Calculated properties

V2CdBr6 [C2/m] was studied in rev-vdW-DF2, where its conduction-band effective mass equals 0.41 m₀.
Within rev-vdW-DF2, Mo3Te2Se4 [Cm] (remark: doubtful) is found to have a conduction-band effective mass of 0.57 m₀.
MgHgZnS3 [Imm2] was studied in r²SCAN, where its conduction-band effective mass equals 0.19 m₀.
Within TM, PbGeO4 [Pnc2] is found to have a conduction-band effective mass of 0.15 m₀.
Within GGA-PBEsol, Li3Hg2In3SeS7 [P1] is found to have a conduction-band effective mass of 0.19 m₀.
A freestanding sheet of Li2TeCl6 [P-31m] (2 layers) was studied in r2SCAN+D3(BJ)-ATM, where its conduction-band effective mass equals 1.08 m₀.
Rb2CdCl2Br2 [I4/mmm] was studied in r2SCAN+D4, where its conduction-band effective mass equals 0.46 m₀.
Zn3S2Te [P63mc] was studied in HSE03+SOC, where its conduction-band effective mass equals 0.17 m₀.
Within GGA-PBEsol, PtAs2 [Pa-3] (remark: doubtful: the gap is so narrow that the bands may be inverted) is found to have a conduction-band effective mass of 0.12 m₀.
Within GGA-PBEsol, NaAgZn2In2S6 [Pm] is found to have a conduction-band effective mass of 0.15 m₀.
SnAt2 [P63mc] was studied in r2SCAN+rVV10, where its conduction-band effective mass equals 0.20 m₀.
A freestanding sheet of ordered BiSbS0.5Te2.5 [Cm] (2 layers) was studied in rev-vdW-DF2, where its conduction-band effective mass equals 0.09 m₀.